We ran DFT-r2SCAN on an interstitial Cl atom in scandium trialuminide (Al3Sc) (No. 221) (most stable site, Cl next to 4 Al and 2 Sc, host Al displaced off the lattice sites, Cl taken from Cl2 gas) (remark: not checked against measurements) and found that its solution energy E_sol excluding zero-point energy is 3.34 eV and its ZPE-corrected solution energy is 3.36 eV.